Calculated properties

| formula | case | theory | remark | q_Bader(O) with the core hole (hole charge included) [e] | gain in QTAIM electron population of the adsorbate due to the core hole (exaggerates the charge transfer) |
|---|---|---|---|---|---|
| hydroxylated monoclinic HfO2(-111) surface (2.3 terminal OH/nm², 2.3 bridging OH/nm²) | O atom (in C5CrO5; bonded to C; O-C 1.15 Å) of the adsorbed product of the step Cr(CO)6 → Cr(CO)5* + CO, at a coverage of 0.76/nm² | r2SCAN on r2SCAN+rVV10 geometries | the product may have lower forms; less sure, as electrons probably drifted into a level that the hole pulls down | -0.68 | 0.15 |